{"compound": "CaMg2ZnN", "space_group": "P4/mmm", "method": "DFT (LDA)", "remark": "doubtful: the cell and its end members may not have kept one structure", "energy relative to the composition-weighted average of Ca3ZnN and Mg3ZnN in their Pm-3m forms [meV per atom]": 23.63}